Calculated properties

ScCoRhSi2 (space group I-4m2, no. 119) / r²SCAN / lowest q = 0 optical phonon frequency ν_opt (minus sign if imaginary) 165.6 cm^-1